First-principles data

r²SCAN+rVV10 predicts that a surface Ni atom (bonded to 8 Al and 6 Ni; 2.1 Å below the surface's top heavy atom; one of 8 alike) of bare NiAl(110) has a shortest bond length Ni-Al of 2.45 Å, a longest bond length Ni-Al of 2.56 Å, a shortest bond length Ni-Ni of 2.79 Å and a longest bond length Ni-Ni of 2.86 Å.